Within r2SCAN meta-GGA, CaPd₃P₂ (P3̄m1, #164) is found to have a magnetization M of 0.00 μB per atom.

Bi₃Mn₄O₁₂(NO₃) (P312, #149) was studied in r2SCAN+U+rVV10 fit to orders, where its magnon bandwidth from energy mapping equals 4 meV, its Weiss temperature θ from a fit to spin-configuration energies equals -23 K and its spin-wave velocity v_sw from exchange constants fitted to different magnetic orders equals 1.7 km/s. Experiment gives Bi3Mn4O12(NO3) (P3) a Curie-Weiss temperature of -257 K (magnetic susceptibility).

Within r2SCAN meta-GGA, Nb₂WAu₂ (P4/nmm, #129) is found to have a modulus of elasticity in shear of 60 GPa and an elastic modulus of 164 GPa.

Be11B2C5 (P3m1) was studied in r2SCAN+rVV10, where its magnetization M equals 0.00 μB per atom.

TiAl3-type Pd3In (I4/mmm) was studied in DFT (PBE), where its magnetization M equals 0.00 μB per atom.

Within r2SCAN+U, CrRuCl₆ (P3̄1m, #162) is found to have a formation energy of -1.04 eV/atom.

NaAlSiS₄ (I4̄, #82) was studied in DFT (PBE), where its computed minimum direct band gap equals 3.73 eV.

Within r2SCAN meta-GGA, YTiTaO6 (Cm) is found to have a magnetization M of 0.00 μB per atom.